Compound	Method	Lowest optical phonon at the zone centre (negative if imaginary) [cm⁻¹]
L21 MnNi$_{2}$Sb	SevenNet-0 (machine-learned potential)	98.10